r2SCAN+rVV10 run on H-covered Si(110) with one adatom bound to each topmost Si, etch step Br2(g) → Br (held as an anion, near the surface but with no covalent bond to it) + Br (on a further Si and its neighbour Si), with the surface's Si-Si parted (the first reaction of Br2 near the Si-Si chain bond of (*Si)(*SiH)2SiBr), 1.25 nm² cell finished: TS bond distance of the Br–Br bond cleaved in the reaction = 2.59 Å